Simulation summary

Task: estimate the hybrid DFT (HSE06) result for Hg on Hf's site in monoclinic HfO2 (P21/c) (charge -3, spin 1/2, about C1 symmetry, nucleus: O with 2 Hf at 1.93 to 2.02 Å and 1 Hg at 2.31 Å, 2.31 Å from the atom with the most spin) (remark: this charge is never the stable one).
Answer: ¹⁷O principal hyperfine coupling constant (smallest in magnitude) -71.1 MHz, ¹⁷O A-tensor eigenvalue of intermediate magnitude -71.4 MHz, largest-magnitude principal value of the ¹⁷O hyperfine tensor -90.0 MHz and core spin-polarisation contribution to A$_{iso}$(¹⁷O) 3.96 MHz